Calculated properties

We ran MACE-MPA-0 (machine-learned potential) on orthorhombic SrCuInS3 in Cmcm and found that its ΔHf is -0.97 eV/atom.

When Ca3AtI5 in R3 is calculated with rVV10, the ΔHf is -1.93 eV/atom.

We ran MACE-MPA-0 (machine-learned potential) on orthorhombic In2Al2PSb3 in Pmm2 and found that its ΔHf is -0.18 eV/atom.

When tetragonal Cs2TaSCl5 in I4mm is calculated with PET-MAD-S 1.6+D3(BJ) (machine-learned potential), the ΔHf is -1.97 eV/atom.

We ran r²SCAN on hexagonal Y3Pt2NiGa3 in P-62m and found that its ΔHf is -1.02 eV/atom.

When orthorhombic WRu in Pmma is calculated with PET-OMat-S (machine-learned potential), the ΔHf is 0.07 eV/atom.

We ran PBEsol on orthorhombic MnCd3O4 in Pmmm and found that its ΔHf is -1.09 eV/atom.

When tetragonal TaNbCu3Al3 in P4mm is calculated with PBEsol, the ΔHf is -0.06 eV/atom.